Computed values

According to r2SCAN+rVV10, the reaction [C3H4F3S]* + MoO2Cl2 → Cl* + [C3H4F3S]MoO2Cl at a full inhibitor layer of CF3C2H4SH (bound by CF3C2H4SH + NH2* → C3H4SF3* + NH3; 3.4 per nm²), less one molecule per cell, on amorphous Si3N4 with 4.3 NH2 and 4.3 NH per nm² (1.16 nm² cell) (remark: not checked against measurements; a higher saddle may lie on the way; a lower path may exist; an unconfirmed saddle; its edge-sharing tetrahedra may be unusually reactive; one patch of a glass that a learned potential made; the reference layer relaxed to a lower form; the slab has a lower form) has a ΔE‡ relative to the separated reactants of 0.75 eV and an E_TS − E_IS, with the adsorbed state as initial state (IS) of 1.59 eV. At the ωB97M-V//r2SCAN+rVV10 level, the etch step (*Si)2(*SiH)GeF + HF(g) → (*Si)2GeF2 + *SiH2 (HF breaking the Ge-Si dimer bond) on Si0.5Ge0.5(100) 2×1 with a single H bonded to each dimer atom (bonded neighbors of one Ge in the initial state: F (1.76 Å), Si (2.40 Å), Si (2.41 Å), Si (2.45 Å), lateral cell area 1.22 nm²) (remark: r2SCAN+rVV10 missed its lab check on barriers; one random arrangement of the alloy) shows a forward activation barrier starting from the adsorbed reactant of 1.74 eV, a saddle-point energy relative to the separated reactants of 1.28 eV and a reverse barrier of 2.08 eV. According to PBE0-D3(BJ)//ωB97X-D3(BJ), electron-impact dissociative attachment of ZrCl2I gas forming ZrCl2 and I⁻ (remark: not checked against measurements) has a thermochemical reaction threshold ΔE(0 K) of 0.80 eV. According to r2SCAN on r2SCAN+rVV10 geometries, a surface As atom (bonded to Ga, and to 2 O of the adsorbate; 1.4 Å above the adsorbate-free surface's top heavy atom) beside reacted O3 (split into O2 (on As and Ga) and O (on Ga)) on clean GaAs(110) (at a coverage of 0.74/nm²) (remark: other products may be lower) has an As Bader charge (ground state) of 0.77 e. According to r2SCAN, a Ga atom (bonded to 5 O at 1.88 to 2.11 Å) in amorphous ternary oxide containing gallium and zinc in a mole ratio of 5 to 1 (quenched, defect-free, sample ID 1) (remark: such values missed their lab check; a learned potential made the glass) has a gallium-71 quadrupolar coupling C_Q of -10.9 MHz and a quadrupolar asymmetry of 0.59. According to HSE06 on r2SCAN geometries, an O atom (bonded to 3 In and 1 Ga at 1.92 to 2.33 Å) in amorphous In-Ga oxide (In:Ga = 3:1) (defect-free, quenched sample 1) (remark: such values missed their lab check; a learned potential made the glass) has a ¹⁷O quadrupolar coupling constant C_Q of 1.06 MHz. At the LAK ΔSCF on r2SCAN geometries level, an In atom (neighbours O at 2.03, 2.10, 2.15 and 2.23 Å; H at 1.83 Å; nearest metal Ga at 2.96 Å; 1.83 Å from the defect) at an O vacancy holding one H (charge +1; as H on metal; the missing O was bonded to 3 In; nearest metals In at 1.9 Å, In at 2.1 Å, In at 2.1 Å, Zn at 3.2 Å and Zn at 3.4 Å) in low-density a-InGaZnO4 (ρ = 4.75 g/cm³) (remark: not checked against measurements; a learned potential made the glass; without the cell's charged background, about 0.2 eV higher per unit of positive charge) shows an In 3d BE shift vs. mean In BE of the defect-free film of -0.07 eV. According to optB88-vdW//rev-vdW-DF2, the reaction Ni(CH2CHCH2)(Cp)* → Ni(CH2CHCH2)* + (Cp)* on Ni/Si-terminated NiSi(111) precovered with 13.0 Si per nm² (periodic surface cell of 1.16 square nanometres) (remark: the same calculation in rev-vdW-DF2 missed its lab check on clean surfaces' barriers; the clean surface was searched harder than the layer; DFT didn't follow the whole path; it binds differently on the clean surface; the clean surface's value is doubtful) has a transition-state energy relative to that on the clean surface, both referenced to the gas phase of 1.58 eV. At the rev-vdW-DF2 level, RhCl(CO)2* dissociation into RhCl(CO)* and CO* on H-precovered Rh(111) (11.9 H/nm²) (periodic surface cell of 1.01 square nanometres) (remark: this method missed its lab check on clean surfaces' barriers) shows a forward activation barrier from the adsorbed reactant of 0.17 eV, a transition-state energy referenced to the vapor-phase reactant of -2.61 eV and a transition-state energy relative to that on the clean surface, both referenced to the gas phase of 0.67 eV. According to LDA, wurtzite ZnO with a Mg cation site fraction of 25% and every dopant column along c fully occupied (Zn36Mg12O48 supercell, cell shape and volume relaxed to zero stress) (remark: not checked against measurements) has a stiffened longitudinal acoustic velocity along c of 6.81 km/s. At the r2SCAN with HSE06 band edges level, a P interstitial in cubic perovskite SrTiO3 (best-case growth conditions for incorporation, μ_P = -0.18 eV with the elemental standard state as zero) (remark: a lower state may be missing; not checked against measurements) shows a formation energy at the VBM for charge state +3 of -3.73 eV and a formation energy at the VBM for charge state -1 of 9.11 eV. According to r2SCAN+rVV10, a P4mm PbTiO3(001) slab between two RuO2-terminated SrRuO3(001) electrodes held at the same potential (17 cation planes thick, ending in PbO, cubic perovskite SrRuO3 strained to fit the film, abrupt single-domain model, with Sr in place of all the outermost cations at its top interface, polarized away from the top interface, planes counted from the interface that the polarization points away from) (remark: not checked against measurements) has an average cation charge from Bader analysis in cation layer 13 of 1.44 e, an average cation charge from Bader analysis in cation layer 14 of 2.32 e, an average cation charge from Bader analysis in cation layer 15 of 1.44 e, an average cation charge from Bader analysis in cation layer 16 of 2.31 e and an average cation charge from Bader analysis in cation layer 17 of 1.44 e. According to PBEsol + dilute-defect thermodynamics, a Hf vacancy in hafnium silicide (Hf2Si) (space group No. 140) (remark: the same calculation in r2SCAN missed its lab check on diffusion in compounds) has an effective formation energy at 300 °C in the stoichiometric crystal of 4.01 eV, an effective formation energy at 300 °C with 0.2 at.% excess Hf of 5.16 eV and an effective formation energy at 300 °C with 0.2 at.% excess Si of 3.15 eV. At the r2SCAN+rVV10 level, the reaction Si-O + NH3 → Si-NH2 + H-O of one molecule with one Si-O bond in SiOCN glass (H atomic fraction 11%, model stoichiometry Si40O40N18C10H14) (at one 1.63 Å bond picked as typical, with the attacked Si bonded to 1 O, 2 N and 1 C, and the leaving O to 2 Si at an angle of 114° to the bond, with the molecule beside it, before it reacts) (remark: the glass is a bond-switching model) shows a Bader charge on the attacked Si atom of 3.05 e, a Bader charge of the leaving oxygen of -1.63 e, a QTAIM charge of the molecule's N atom of -1.23 e and a Bader charge of the transferred hydrogen of 0.42 e. At the HSE06 ΔSCF on r2SCAN+rVV10 geometries level, an O atom (in C2H5O; bonded to C, and to Si of the surface) of reacted MeCHO (turned into C2H5O (with H from the slab, on Si)) on Si(100)-(2×1) with the dangling bond of every dimer atom saturated by one H (at a coverage of 0.85/nm²) (remark: other products may be lower) shows an O 1s core-level binding energy (CLBE, from the surface's pre-adsorption vacuum level, aligned to one measured peak) of 536.17 eV. According to r2SCAN, an In atom (with a share of the trapped electrons; neighbours O at 2.17, 2.24, 2.24 and 2.30 Å; nearest metal Zn at 2.71 Å; 3.9 Å from the defect) at interstitial H (charge -1; as a hydroxyl; nearest metals In at 2.6 Å, Zn at 2.7 Å, In at 2.7 Å, In at 2.7 Å and In at 2.8 Å) in amorphous multicomponent oxide with In, Ga and Zn cations in a mole ratio of 2:1:2 (remark: such values missed their lab check, which had only other elements; a learned potential made the glass; it may ionize in a larger cell; metals trap two of the electrons, and in HSE06 such forms are almost never as stable as charge +1; includes a lasting rearrangement of the glass) has a C_Q(¹¹⁵In) of -259 MHz and a quadrupolar asymmetry of 0.51. At the r2SCAN-D4//ωB97X-D3(BJ) level, the gas-phase dissociation GeMe3(OPh) → GeMe2(OPh) + CH3 (remark: not checked against measurements) shows a dissociation energy at 0 K of 3.11 eV. At the r2SCAN+rVV10 on r2SCAN geometries level, an extra La atom in phosphosilicate glass with one P to eight Si (charge 0, mean over cells' lowest sites) (remark: not checked against measurements; the glass is a bond-switching model) shows a solution energy referenced to bulk La of -2.36 eV and a solution energy (atomic La reference) of -6.57 eV. At the scalar-relativistic r2SCAN level, a single gas-phase pair of neutral Ir and Au atoms (most stable electronic state found, plus sign indicates excess positive charge on the Au side) shows a dipole moment function μ(R) at R = 0.45 Å of 0.12 D, a dipole moment function μ(R) at R = 0.5 Å of -0.72 D, a dipole moment function μ(R) at R = 0.6 Å of -0.42 D, a dipole moment function μ(R) at R = 0.7 Å of -0.56 D, a dipole moment function μ(R) at R = 0.8 Å of -1.36 D and a dipole moment function μ(R) at R = 0.9 Å of 1.14 D. At the r2SCAN+rVV10 + harmonic transition-state theory on rescaled rev-vdW-DF2 geometries and vibrations level, O out-diffusion at the Ir(111) surface (subsurface (up to 2.15 Å deep) → surface, most stable site of each, for the weakest-bound O at 5.2 atoms/nm² (3/cell), others still adsorbed) (remark: not checked against measurements; rough, as the saddle is mainly a motion of other atoms) shows a log10 of the rate coefficient in 1/s at 200 °C of 9.6, a log10 of the rate coefficient in 1/s at 300 °C of 10.3 and a log10 of the rate coefficient in 1/s at 400 °C of 10.7. According to ωB97M-V//ωB97X-D3(BJ), the reaction Co(O)H(g) + e⁻ → CoH⁺(g) + O(g) + 2e⁻ (remark: not checked against measurements; unsure, as CCSD(T) disagrees) has a thermochemical reaction threshold ΔE(0 K) of 11.72 eV. According to HSE06 on r2SCAN geometries, an O atom (bonded to 2 In and 2 Zn; 2.96 Å from the defect) at interstitial H (charge -1; as H on metal; nearest metals Zn at 1.7 Å, In at 2.1 Å, Zn at 2.3 Å, Ga at 2.6 Å and In at 3.2 Å) in amorphous multicomponent oxide with In, Ga and Zn cations in a mole ratio of 1:1:2 (remark: such values missed their lab check; a learned potential made the glass; usually not the lowest form at this charge; the sign means little, as η is near 1) has a ¹⁷O quadrupolar coupling constant C_Q of -1.93 MHz. At the r2SCAN level, the L12 Al3Sc(111) / C54 TiSi2(001) junction (listed from the bottom up, matched at 3:4 surface cells, strained by up to 2.7%, close-packed rows parallel, with a the shortest axis and c the longest) (remark: this method missed its lab check; an idealized interface) shows an adhesion energy of TiSi2 on Al3Sc of 2.52 J/m2. At the r2SCAN-D4/SMD//B3LYP-D4 level, rupture of the silicon–oxygen bond of the low-k organosilicate model compound Si(CH3)(OH)2-OSiH3 by the H2PO4⁻ anion in an aqueous medium (3 additional explicit H₂O, etchant at 1 mol L⁻¹, associative reaction path) (remark: this method missed its lab check) shows a ΔG of the reactant complex vs. separated reactants (25 °C) of -3.1 kJ/mol, a free energy of the Si–O bond-forming transition state TS1 relative to the isolated reactants at 25 °C of 55.7 kJ/mol, a G(adduct intermediate) − G(separated reactants) at 25 °C of 48.7 kJ/mol, a ΔG(separated reactants → TS2) for Si–O bond cleavage with transfer of hydrogen at 25 °C of 65.8 kJ/mol and a ΔG of the product complex vs. separated reactants (25 °C) of 3.0 kJ/mol. At the transition-state theory with Eckart tunneling on r2SCAN-D4//ωB97X-D3(BJ) level, the gas-phase oxygen transfer Pt(CH3)2 + N2O → PtO(CH3)2 + N2 (remark: the same calculation in ωB97M-V missed its lab check on rates) shows a log10(k_∞/cm³ molecule⁻¹ s⁻¹) at 100 °C of -23.5, a log10(k_∞/cm³ molecule⁻¹ s⁻¹) at 200 °C of -21.2, a log10(k_∞/cm³ molecule⁻¹ s⁻¹) at 300 °C of -19.6 and a log10(k_∞/cm³ molecule⁻¹ s⁻¹) at 400 °C of -18.5. According to r2SCAN, an O atom (bonded to 1 Ga and 2 Zn; to 1 In, 1 Ga and 2 Zn without the defect; 2.81 Å from the defect) at interstitial H (charge -1; as a hydroxyl; nearest metals In at 2.4 Å, Zn at 2.5 Å, In at 2.6 Å, Zn at 2.6 Å and Ga at 3.5 Å) in amorphous multicomponent oxide with In, Ga and Zn cations in a mole ratio of 1:1:4 (remark: such values missed their lab check; a learned potential made the glass; it may ionize in a larger cell; metals trap two of the electrons, and in HSE06 such forms are almost never as stable as charge +1) has a ¹⁷O quadrupolar coupling constant C_Q of 4.75 MHz and a quadrupolar asymmetry of 0.69. At the harmonic transition-state theory on rev-vdW-DF2 level, the reaction Ru(acac)3* + H* → Ru(acac)2* + Hacac* on Ru(0001) (Hacac: acetylacetone (enol), acac: acetylacetonate) (remark: this method missed its lab check on barriers; an adsorbed state has a lower form, perhaps behind a barrier; only an estimate, as no saddle converged) shows a log10 of the forward rate coefficient in s⁻¹ per surface site at 200 °C, for unit coverages of the reactants of 2.9, a log10 of the forward rate coefficient in s⁻¹ per surface site at 300 °C, for unit coverages of the reactants of 4.7 and a log10 of the forward rate coefficient in s⁻¹ per surface site at 400 °C, for unit coverages of the reactants of 6.0. According to RPBE + Boltzmann transport, tin phosphide (SnP) (space group No. 107) (remark: the same calculation in r2SCAN missed its lab check) has an a-axis phonon-limited resistivity at 295 K of 7.56 μΩ-cm, an electrical resistivity due to phonon scattering at 295 K, current along c of 68.2 μΩ-cm and an orientationally averaged phonon-limited resistivity at 295 K of 10.7 μΩ-cm. At the r2SCAN level, Ta-site Ru in LiNbO3-type LiTaO3 shows a QTAIM charge of the Ru atom with the defect in the -3 charge state of 1.36 e. At the r2SCAN level, interstitial F in TiSi2 (space group Cmcm) (remark: not checked against measurements) shows a ΔE_f relative to the most stable F site (Ti-rich limit set by E_f = 0 for a native defect) of 2.27 eV, a ΔE_f relative to the most stable F site (Si-rich limit set by E_f = 0 for a native defect) of 1.77 eV and a formation energy relative to the most stable F site, at the midpoint of the chemical potential range of 1.66 eV. According to PBE0-D3(BJ), the gas-phase reaction Ge(OiPr)4 → Ge(OiPr)3 + OiPr has an initial-state Ge-O bond length for the ligand that is lost of 1.751 Å, a Σ(Wiberg-Mayer bond orders) to the leaving ligand of 0.78, a relaxed force constant of the bond that breaks of 404 N/m, a QTAIM charge of the leaving ligand in the reactant of -0.62 e and a vertical bond dissociation energy, electronic energy only of 400 kJ/mol. At the transition-state theory on optB88-vdW//r2SCAN+rVV10 level, the reaction Ru(C6H6)(chd) → Ru(chd)* + C6H6* (Ru(C6H6)(chd) = (benzene)(1,3-cyclohexadiene)ruthenium) at a full inhibitor layer of bis(dimethylamino)dimethylsilane (bound by SiMe2(NMe2)2 → SiC4H12N* + C2H6N*; 1.1 per nm²), less one molecule per cell, on clean TiN(100) (1.78 nm² surface unit cell, gas-phase pressure of 10 Pa) (remark: not checked against measurements; from a constrained structure, not a true saddle; with estimated vibrations) shows an Arrhenius activation energy of the surface reaction starting from the adsorbed state at 250 °C of 0.44 eV, a log10 of the surface reaction rate constant relative to the adsorbed state, k in s⁻¹, T = 250 °C of 8.8, a log10 of the backward rate constant (s⁻¹) at 250 °C of -2.5 and a log10 γ (γ = reaction probability per collision) at 250 °C of -0.4.